{"compound": "Ca4 In1 Pd1", "space_group": "C2/c, monoclinic", "system": "(001) surface, 11.2 Å thick film", "method": "SOGGA", "computed VBM–CBM gap [eV]": 0.00}
{"compound": "Au1 Zn1 Zr2", "space_group": "I4/mmm, tetragonal", "method": "HSE", "density of electronic states g(E) within roughly 0.4 eV on either side of the Fermi level [states/eV per atom]": 0.815}